Crystal, Space group, System, Functional, Remark, Result
Si7Ge, P-43m, +1.2% biaxial strain in the (001) plane, PET-MAD-S 1.6 (machine-learned potential), -, energy relative to the unstrained structure 2.722 meV/atom; average in-plane stress (tensile positive) 1.723 GPa
MnFeGe₂, "P2₁, monoclinic", "uniaxially strained by +1.6% along [100], zero transverse strain", PET-OMat-S (machine-learned potential), -, energy relative to the unstrained structure 2.127 meV/atom; uniaxial stress (tension positive) 3.164 GPa
MgCdZn₂O₄, "Amm2, orthorhombic", +2% [100] uniaxial strain, MACE-MPA-0 (machine-learned potential), -, energy relative to the unstrained structure 1.651 meV/atom; uniaxial stress (tension positive) 1.890 GPa
Ni₂AlAs, "Pmn2₁, orthorhombic", biaxially strained by -0.8% in the (001) plane, PET-OMAD-S (machine-learned potential), -, energy relative to the unstrained structure 0.854 meV/atom; average in-plane stress (tensile positive) -1.310 GPa
Ba₂ZrTiO₆, "P4mm, tetragonal", biaxially strained by -1.5% in the (110) plane, rigid-ion Morse (force field), -, energy relative to the unstrained structure 6.734 meV/atom; average in-plane stress (tensile positive) -5.325 GPa
Fe₄Ni, "C2/m, monoclinic", biaxially strained by +3% in the (100) plane, PET-OMat-S (machine-learned potential), -, energy relative to the unstrained structure 9.377 meV/atom; average in-plane stress (tensile positive) -1.709 GPa
O3-KCrS₂, -, biaxially strained by -3.6% in the (0001) plane, SevenNet-0 (machine-learned potential), -, energy relative to the unstrained structure 19.04 meV/atom; average in-plane stress (tensile positive) -4.236 GPa
TaNbSSe₃, "P3m1, trigonal", biaxially strained by +3% in the (0001) plane, PBE+D3(BJ), -, energy relative to the unstrained structure 22.71 meV/atom; average in-plane stress (tensile positive) 5.903 GPa
Sr₂GaTaO₆, "I4/m, tetragonal", "under biaxial strain of +1% in the (001) plane, other dimensions fixed", DFT (PBE), -, energy relative to the unstrained structure 2.372 meV/atom; average in-plane stress (tensile positive) 3.278 GPa
ordered Ge₀.₈Si₀.₂, "Imma, orthorhombic", biaxially strained by -3% in the (010) plane, GFN1-xTB (tight binding), -, energy relative to the unstrained structure 16.90 meV/atom; average in-plane stress (tensile positive) -3.387 GPa
Ti₃VSi₄, "Pmmm, orthorhombic", +2.4% [100] uniaxial strain, DFT (PBEsol), doubtful, energy relative to the unstrained structure 3.579 meV/atom
rhombohedral KNbO3, R3m, "-2.4% uniaxial strain along [11-20], other dimensions held", DFT (PBE), -, energy relative to the unstrained structure 5.589 meV/atom; uniaxial stress (tension positive) -5.362 GPa
CaHBO₃, "P2₁/c, monoclinic", biaxially strained by -1% in the (001) plane, DFT (PBE), -, energy relative to the unstrained structure 1.020 meV/atom; average in-plane stress (tensile positive) -1.288 GPa
MnCo₄Ni₃, "P4̄m2, tetragonal", biaxially strained by +0.8% in the (100) plane, PET-OMat-S (machine-learned potential), -, energy relative to the unstrained structure 0.819 meV/atom; average in-plane stress (tensile positive) 1.424 GPa
ordered In₀.₂₅Al₀.₇₅N, "Cm, monoclinic", "uniaxially strained by +3% along [010], zero transverse strain", PET-MAD-S 1.6 (machine-learned potential), -, energy relative to the unstrained structure 11.02 meV/atom; uniaxial stress (tension positive) 9.825 GPa
YSc2InN4, I4/mmm, "-2.4% uniaxial strain along [110], other dimensions held", SevenNet-0 (machine-learned potential), -, energy relative to the unstrained structure 7.603 meV/atom; uniaxial stress (tension positive) -8.015 GPa
tetragonal perovskite PbTiO₃, -, -1.5% [110] uniaxial strain, PET-OMat-S+D3(BJ) (machine-learned potential), doubtful: it relaxed to a cell whose proportions differ from the given one's by over 8%, energy relative to the unstrained structure 1.448 meV/atom; uniaxial stress (tension positive) -2.094 GPa
Cd2Al3GaS8, C2, "+4.5% biaxial strain in the (010) plane, other dimensions held", DFT (PBEsol), -, energy relative to the unstrained structure 21.53 meV/atom; average in-plane stress (tensile positive) 3.366 GPa
ordered Sn₀.₇₅Si₀.₂₅Se₂, "P3̄m1, trigonal", "under biaxial strain of -2.25% in the (0001) plane, other dimensions fixed", PET-MAD-S 1.6+D3(BJ) (machine-learned potential), -, energy relative to the unstrained structure 12.64 meV/atom; average in-plane stress (tensile positive) -3.796 GPa
InGaO₃, "R32, rhombohedral", biaxially strained by +1% in the (0001) plane, DFT (PBEsol), -, energy relative to the unstrained structure 2.402 meV/atom; average in-plane stress (tensile positive) 3.659 GPa
CdHgSTe, P3m1, -2% biaxial strain in the (0001) plane, PW91, -, energy relative to the unstrained structure 5.774 meV/atom; average in-plane stress (tensile positive) -1.524 GPa
HfZrCN, "Cm, monoclinic", +1.6% [100] uniaxial strain, PET-OMAD-S (machine-learned potential), -, energy relative to the unstrained structure 3.155 meV/atom; uniaxial stress (tension positive) 5.300 GPa
Bi₂Sb₄Te₉, "P3̄m1, trigonal", "under biaxial strain of -4.5% in the (0001) plane, other dimensions fixed", PBE+D3(BJ), -, energy relative to the unstrained structure 43.69 meV/atom; average in-plane stress (tensile positive) -4.937 GPa
InGaSeTe, "Ima2, orthorhombic", biaxially strained by +0.75% in the (001) plane, MACE-MPA-0 (machine-learned potential), -, energy relative to the unstrained structure 0.521 meV/atom; average in-plane stress (tensile positive) 0.370 GPa
AgInW₂O₈, "P2/c, monoclinic", biaxially strained by -2.4% in the (001) plane, DFT (r2SCAN), -, energy relative to the unstrained structure 8.968 meV/atom; average in-plane stress (tensile positive) -4.592 GPa
Na2CO3, C2/m, +1.2% biaxial strain in the (001) plane, MACE-MPA-0 (machine-learned potential), -, energy relative to the unstrained structure 1.148 meV/atom; average in-plane stress (tensile positive) 1.229 GPa
BaSrZr₂O₆, "Amm2, orthorhombic", strained +1.12% in shear between [100] and [010], DFT (PBEsol), -, energy relative to the unstrained structure 0.441 meV/atom; tangential stress 0.864 GPa
LaYSc2O6, P-3m1, "+2.25% biaxial strain in the (0001) plane, other dimensions held", DFT (LDA), -, energy relative to the unstrained structure 15.24 meV/atom; average in-plane stress (tensile positive) 7.798 GPa
rhombohedral AgBiSe₂, -, +3.6% [112̄0] uniaxial strain, DFT (LDA), -, energy relative to the unstrained structure 5.974 meV/atom; uniaxial stress (tension positive) 2.278 GPa
AlInGa₄As₆, "Cm, monoclinic", "under biaxial strain of +3.6% in the (001) plane, other dimensions fixed", MACE-MPA-0 (machine-learned potential), -, energy relative to the unstrained structure 26.63 meV/atom; average in-plane stress (tensile positive) 4.392 GPa
2H-SnS₂, -, "uniaxially strained by -3.6% along [11̄00], zero transverse strain", PBE+D3(BJ), -, energy relative to the unstrained structure 12.30 meV/atom; uniaxial stress (tension positive) -5.014 GPa
Ru₃IrCo₃, "P3m1, trigonal", -2% [0001] uniaxial strain, PET-OMat-S (machine-learned potential), -, energy relative to the unstrained structure 6.273 meV/atom; uniaxial stress (tension positive) -8.017 GPa